Within optB88-vdW, ordered Hf₀.₂₅Ti₀.₇₅Si₀.₇₅Ge₀.₂₅ (Pm) (remark: doubtful: it includes the strain energy of another functional's geometry) is found to have a ΔHf of -0.67 eV/atom.
ordered Sn₀.₆₂₅Ge₀.₃₇₅ (P4̄3m) was studied in MACE-MPA-0 (machine-learned potential), where its ΔHf equals 0.04 eV/atom.
Au₈O₃S (P4̄2m) was studied in MACE-MPA-0 (machine-learned potential), where its ΔHf equals -0.03 eV/atom.
Pd₃Nb₂Te₈ (Pbam) was studied in PBE, where its ΔHf equals -0.42 eV/atom.
Within r2SCAN, Eu₂SnTiO₆ (P4/mmm) (remark: doubtful: it includes the strain energy of another functional's geometry) is found to have a ΔHf of -2.96 eV/atom.
L21 TiRu₂Al was studied in PBEsol, where its ΔHf equals -0.72 eV/atom.
Hf3ZrO8 (Pm-3m) was studied in PBE (remark: doubtful: it includes the strain energy of another functional's geometry), where its ΔHf equals -3.49 eV/atom.
Within PBEsol, ordered Sn₀.₂₅Si₁.₇₅GeC (P3m1) is found to have a ΔHf of 0.35 eV/atom.
Within r2SCAN, BaSb₂ (C2/m) (remark: doubtful: it includes the strain energy of another functional's geometry) is found to have a ΔHf of -0.76 eV/atom.
HfMoZrNbO₈ (P2) was studied in r2SCAN (remark: doubtful: it includes the strain energy of another functional's geometry), where its ΔHf equals -3.08 eV/atom.
Within r2SCAN, BiSbTe₄ (C2/m) (remark: doubtful: it includes the strain energy of another functional's geometry) is found to have a ΔHf of -0.05 eV/atom.
Al₃P₂As (P3m1) was studied in PBEsol, where its ΔHf equals -0.52 eV/atom.
Within LDA, AsSb₃SeTe₅ (Cm) is found to have a ΔHf of -0.03 eV/atom.
Within PBEsol, Ca3Ag3PAs2 (P-6) is found to have a ΔHf of -0.81 eV/atom.
ordered ZnS₀.₅Se₀.₅ (Pmn2₁) was studied in PBE (remark: doubtful: it includes the strain energy of another functional's geometry), where its ΔHf equals -0.74 eV/atom.
Within PBEsol, scandium aluminate (Imma) is found to have a ΔHf of -3.32 eV/atom.
Within PBEsol, PbSiAs₂ (R3m) is found to have a ΔHf of 0.27 eV/atom.
Y4P2S3 (P-6m2) was studied in LDA, where its ΔHf equals -1.72 eV/atom.
Within revPBE+D3(BJ), Hg4MgSeTe4 (R3m) is found to have a ΔHf of -0.23 eV/atom.
RuPdSn₈ (I4̄c2) was studied in rev-vdW-DF2, where its ΔHf equals -0.19 eV/atom.
Within LDA, TiVO₄ (I4̄m2) (remark: doubtful: it includes the strain energy of another functional's geometry) is found to have a ΔHf of -3.01 eV/atom.
Within PBE, Hf3Sb2S3 (P-62m) is found to have a ΔHf of -0.93 eV/atom.
TiHf₂NbO₈ (Cmmm) was studied in MACE-MPA-0 (machine-learned potential), where its ΔHf equals -3.28 eV/atom.
CeIr₃B₂ (P6/mmm) was studied in PBEsol, where its ΔHf equals -0.67 eV/atom.